Computed values

ScAl in Pm-3m, No. 221, dissolved Y, Δμ_i ≤ 0 and vacancy E_f ≥ 0 as the only bounds on the rich limits, no limits from other compounds by r²SCAN (remark: this method missed its lab check; this route is in doubt) => equilibrium activation energy for diffusion by the Sc vacancy mechanism, relative to its most stable site (Sc-rich limit) 2.80 eV, activation energy for Al-vacancy-mediated diffusion at equilibrium under Sc-rich conditions, referenced to the most stable site 3.46 eV, activation energy for Sc-vacancy-mediated diffusion at equilibrium under Al-rich conditions, referenced to the most stable site 1.82 eV, equilibrium activation energy for diffusion by the Al vacancy mechanism, relative to its most stable site (Al-rich limit) 6.41 eV